Task: estimate the r2SCAN result for the Hf-Co compound Hf$_{2}$Co$_{11}$ (P$\bar{1}$).
Answer: calculated band gap 0.00 eV

Task: estimate the r2SCAN result for cesium barium osmium oxide (Cs$_{2}$BaOsO$_{6}$) (Fm$\bar{3}$m).
Answer: calculated minimum direct band gap 1.44 eV

Task: estimate the r2SCAN+rVV10 result for H$_{2}$MgO$_{4}$Si (Pm).
Answer: enthalpy of formation -2.25 eV/atom

Task: estimate the r2SCAN result for 6H-Ba$_{4}$O$_{9}$Ta$_{2}$ (P6$_{3}$/m).
Answer: theoretical density 6.59 g/cc and cohesive energy of the solid 6.54 eV/atom